hexagonal Cs6K7 (#194) was studied in r2SCAN+rVV10, where its net spin moment equals 0.00 μ_B/atom. Within r²SCAN, a (1 0 2)-oriented tetragonal Ca5Si3 surface (#140) is found to have an electron work function of 2.97 eV. Within r2SCAN+rVV10, monoclinic Br4KTm (#15) (remark: 4f moments left out) is found to have a net spin moment of 0.00 μ_B/atom. Within r2SCAN+rVV10, inverse perovskite Ba3GeO (#62) is found to have an atomic volume of 30.5 Å³ per atom. Within r2SCANh, triclinic Ag4GaIr3O32S8 (#2) is found to have a crystal density of 5.11 g cm⁻³ and an energy relative to competing phases of 0 meV/atom. a (1 0 3)-oriented tetragonal Ni2Si2Y surface (#139) was studied in RPBE (remark: on (103), next to Ni), where its RPBE activation energy for H2 dissociation from the gas phase equals 0.31 eV, its dissociation barrier of adsorbed H2 (RPBE) equals 0.42 eV and its RPBE energy of the H2 dissociation transition state relative to the gas-phase molecule and clean surface equals 0.31 eV. Within r²SCAN, hexagonal Li2O2 (#194) is found to have a self-trapped hole (STH) level above Ev of 2.21 eV and a self-trapping energy of the hole polaron of 0.826 eV. Within r²SCAN, Ni8Ir (I4/mmm) is found to have a net spin moment of 0.80 μ_B/atom. monoclinic LaO4Ra3 (#12) was studied in r²SCAN, where its bulk modulus equals 72 GPa. Within r2SCAN+rVV10, triclinic GeK2Se3 (#2) is found to have a bulk modulus of 18 GPa. Within PBEsol, a (1 3 1)-oriented monoclinic AsSc6Se5 surface (#12) is found to have an electron work function of 3.28 eV. rhombohedral AlAsSeZn (#160) was studied in HSE06, where its theoretical Eg^dir equals 2.36 eV, its theoretical SOC-corrected band gap equals 2.25 eV, its crystal density equals 4.44 g cm⁻³ and its energy relative to competing phases equals 4 meV/atom.